monoclinic SbAs₃Se₆ (P2₁/m) by r2SCAN+rVV10 => E_f -0.15 eV/atom
tetragonal ordered Mg₀.₅Cd₀.₅Ga₂S₄ (P4̄) by r2SCANh => E_f -0.99 eV/atom